First-principles data

titanium (Ti) in P6_3/mmc, solute Fe atoms; RPBE on r²SCAN geometries (remark: the same calculation in r2SCAN missed its lab check on differences between solutes; this route is in doubt); Q_vac (equilibrium, from the most stable site): 2.65 eV
rhenium (Re) in P6_3/mmc, solute Hf atoms; DFT (r2SCAN) (remark: this method missed its lab check on differences between solutes); Q_vac (equilibrium, from the most stable site): 4.39 eV
Hf in P63/mmc, dissolved Mn; RPBE on r²SCAN geometries (remark: the same calculation in r2SCAN missed its lab check on differences between solutes); Q_vac (equilibrium, from the most stable site): 3.11 eV
aluminum (Al) in Fm-3m, solute Na atoms; optB86b-vdW on r²SCAN geometries (remark: the same calculation in r2SCAN missed its lab check on differences between solutes); Q_vac (equilibrium, from the most stable site): 1.01 eV
silver (Ag) in Fm-3m, solute Hf atoms; RPBE on r²SCAN geometries (remark: the same calculation in r2SCAN missed its lab check on differences between solutes); Q_vac (equilibrium, from the most stable site): 1.54 eV
osmium (Os) in P6_3/mmc, solute In atoms; PBEsol on r²SCAN geometries (remark: the same calculation in r2SCAN missed its lab check on differences between solutes); Q_vac (equilibrium, from the most stable site): 6.06 eV
tantalum (Ta) in Im-3m, solute Be atoms; RPBE on r²SCAN geometries (remark: the same calculation in r2SCAN missed its lab check on differences between solutes); Q_vac (equilibrium, from the most stable site): 3.35 eV
ruthenium (Ru) in P6_3/mmc, solute Os atoms; RPBE on r²SCAN geometries (remark: the same calculation in r2SCAN missed its lab check on differences between solutes); Q_vac (equilibrium, from the most stable site): 5.11 eV
molybdenum (Mo) in Im-3m, solute Bi atoms; DFT (r2SCAN) (remark: this method missed its lab check on differences between solutes); Q_vac (equilibrium, from the most stable site): 4.03 eV